tetragonal lithium calcium scandium oxide LiCa2ScO4 (I4/mmm) by HSE06 => computed least direct gap 5.47 eV
orthorhombic thallium copper zirconium sulfide TlCuZrS3 (Cmcm) by HSE06 => computed least direct gap 1.60 eV, computed band gap with spin-orbit coupling 1.57 eV, density 5.75 g/cm³, energy above competing phases -23 meV/atom
Mg3BN3 (P63/mmc) by HSE06 => computed least direct gap 2.59 eV, density 2.41 g/cm³, energy above competing phases 38 meV/atom; vs observed: density 2.39 g/cm³ (hexagonal, Mg3BN3(I), low-pressure phase)
monoclinic KTaSiO5 (Cm) by HSE06 => computed least direct gap 4.61 eV, computed band gap with spin-orbit coupling 4.50 eV
orthorhombic radium lead fluoride RaPb2F6 (Immm) by HSE06 => computed least direct gap 6.23 eV
orthorhombic Mg2AsN3 (Cmc21) by HSE06 => computed least direct gap 4.29 eV, density 3.85 g/cm³, energy above competing phases -87 meV/atom
trigonal AgScP2S6 (P-31c) by r2SCAN+D4 => computed least direct gap 2.20 eV
Lu2GeI2 (R-3m) by HSE06 => computed least direct gap 1.11 eV
monoclinic KIO3 (Cm) by r2SCAN+rVV10 => computed least direct gap 3.20 eV; vs observed: KIO3 (P1): optical gap 4.02 eV (single crystal, 298 K, optical absorption edge)
tetragonal ordered PtSe0.5S0.5 (P-4m2) by HSE06 => computed least direct gap 1.47 eV
tetragonal ZnSb2O4 (P42/mbc) by r2SCAN+rVV10 => computed least direct gap 2.91 eV
SbAsO3 (Cc) by HSE06 => computed least direct gap 4.83 eV